Formula  Symmetry  Method  Result
Mn2Co2NiPtAl2  P-4m2  r²SCAN  average Bader charge of Mn 0.63 e; average Bader charge of Co -0.71 e; average Bader charge of Ni -1.28 e; average Bader charge of Pt -2.35 e; average Bader charge of Al 1.90 e
CuCdVO₄  Cmcm  r²SCAN  average Bader charge of Cu 0.82 e; average Bader charge of Cd 1.40 e; average Bader charge of V 2.23 e; average Bader charge of O -1.11 e